First-principles data

| Crystal | Symmetry | Case | Functional | Remark | κ_lat perpendicular to c at 300 K [W/m·K] | κ_ph(300 K) along c [W/m·K] |
|---|---|---|---|---|---|---|
| 4H-SiC | P63mc | Sn on C's site, 4H polytype, hexagonal (h) C site, charge +1, 1 unpaired electron, no free-carrier scattering, 1e20 defects/cm³ | PBEsol (partly with r²SCAN force constants) + T-matrix and Boltzmann transport | the same calculation in r2SCAN missed its lab check on dopants that give free carriers; the defect's scattering is probably a little low; leaves out scattering by the defect's spin or reorientation; rough, as its electronic state depends on the k-points; sensitive to a small gap between the defect's levels | 117 | 113 |